- FrRb<sub>2</sub>Ag<sub>3</sub>Sb<sub>2</sub> (R-3m), neutral Sb<sub>Ag</sub>, 32-atom cell: DFT-PBEsol (remark: doubtful: the moment doesn't fit the electron count, so bands are partly filled on this k-mesh) total spin moment m<sub>s</sub> of the cell 0.752 Bohr magnetons, maximum site-projected spin moment 0.207 Bohr magnetons
- Sc<sub>4</sub>Ru<sub>2</sub>PdGa (R-3m): DFT (r2SCAN) lattice constant a 4.583 angstrom, lattice constant c 22.61 angstrom